Compound  Case  Method  Remark  Calculated mean energy of the lowest majority-channel Nb d in-gap level relative to the valence band top [eV]  Calculated bottom of the lowest majority-spin Nb d level in the gap (above the valence band edge) [eV]  Calculated top of the lowest majority-spin Nb d-derived in-gap level above the valence band maximum [eV]  Filling of the lowest majority-spin Nb d level in the gap [%]  Share on Nb of the lowest majority-spin Nb d level in the gap [%]
HfS2 (P-3m1) with Nb on 11.1% of the Hf sites (1.7×10²¹ cm⁻³)  bulk layered crystal, periodic array of neutral dopants, at the undoped r2SCAN+rVV10 lattice, no spin-orbit coupling  HSE06 on r2SCAN+rVV10 geometries  not checked against measurements; its carriers are neither clearly free nor bound  1.05  1.00  1.09  80  59